Calculated properties

Compound, Space group, Method, Result
TlSnBr2F, P21/m, r2SCAN+rVV10, hole density-of-states effective mass 2.3 m0; VB effective density of states at room temperature 9e+19 cm⁻³; splitting of the top two valence bands 0.02 eV
monoclinic CoMn3P4, No. 6, r2SCAN, ΔH_f -0.55 eV atom⁻¹
V2MoPt, P4/mmm, r2SCAN, d_NN(V–Mo) 2.66 angstrom; d_NN(V–Pt) 2.66 angstrom
Y2CrFe, R3m, r2SCAN, V_zz(Cr) 0.78 ×10²¹ V/m²; η_Q(Cr) 0.00; abs(C_Q) for Cr 2.83 MHz; maximum chromium nuclear quadrupole resonance (NQR) frequency 1.41 MHz; V_zz(Fe) 0.23 ×10²¹ V/m²; η_Q(Fe) 0.00
monoclinic AlInBa, No. 12, r2SCAN, bare plasma frequency ω_pl 2.02 eV; Fermi-surface rms average of v_F 5.90 ×10⁵ m/s; ρ·λ 76.4 ×10⁻¹⁶ Ω m²; minimum plasma frequency 1.56 eV; ħω_p (max) 2.51 eV; ρλ product along the best axis 52.7 ×10⁻¹⁶ Ω m²
monoclinic Fe4NiMgO8, No. 12, r2SCAN+U, electron effective mass m_e* along the b direction 1.1 m0; electron effective mass along [001] 3.6 m0; m_e* (⊥ bc) 26 m0
triclinic NH4FeCl3, No. 1, r2SCAN+U+rVV10, electron occupation of the 3p subshell per chlorine atom 5.6; VBM-referenced center of mass of the occupied Cl 3p partial DOS -2.82 eV
tetragonal Pt5Co, No. 123, r2SCAN, interband ε_2 at 3 eV 12; interband ε_2 at 5 eV 5.3
tetragonal PdFe2V, No. 123, r2SCAN, V_zz(Pd) -2.60 ×10²¹ V/m²; η_Q(Pd) 0.00; abs(C_Q) for Pd 41.4 MHz; maximum palladium nuclear quadrupole resonance (NQR) frequency 12.4 MHz
orthorhombic VUSe3, No. 62, r2SCAN, m(U) 2.25 Bohr magnetons; m(V) 2.26 Bohr magnetons
orthorhombic VCrCs2S4, No. 70, r2SCAN+rVV10, calculated minimum direct energy gap 0.28 eV
monoclinic LiK2BS3, No. 5, r2SCAN shifted to the HSE06 gap, "n (λ = 589 nm, E at 44° to a) 1.79; refractive index for 589 nm light polarised parallel to the b-axis 1.97; index of refraction at 589 nm for light polarized 29° from the c-axis 1.99"
RuPtGa2, P4/mmm, r2SCAN, volume 14.0 Å3/atom
tetragonal Ga2MgGe, No. 123, r2SCAN, bare plasma frequency ω_pl 10.09 eV; Fermi-surface rms average of v_F 13.6 ×10⁵ m/s; ρ·λ 6.89 ×10⁻¹⁶ Ω m²; minimum plasma frequency 9.67 eV; ħω_p (max) 10.89 eV; ρλ product along the best axis 6.05 ×10⁻¹⁶ Ω m²
monoclinic C10H12Cl2N2Si, No. 15, r2SCAN+rVV10, shear modulus of elasticity 2.9 GPa; Young's modulus (Y) 8.1 GPa; lateral contraction ratio ν 0.40; D_calc 1.50 g/cm^3; inverse volume compressibility 12.3 GPa; universal elastic anisotropy (A_U) 6.1
monoclinic V3P4O16, No. 15, r2SCAN+U+rVV10, volume 13.7 Å3/atom